First-principles data

According to r2SCAN meta-GGA, Au₅In in #189 has a formation energy of -0.1 eV per atom. At the RS-DDH level, K2PbSe2O8 in R-3m shows a calculated band gap of 6.7 eV. At the PET-OMAD-S (machine-learned potential) level, In₂NbVO₈ in #3 (remark: doubtful: the cell and its end members may not have kept one structure) shows an energy of mixing from InNbO4 and InVO4 in the P2/c structure of 6.313 meV/atom. According to r2SCAN meta-GGA, Ga₂SiSe in #122 (-1% biaxial strain in the (100) plane) has a calculated smallest direct gap of 1.522 eV.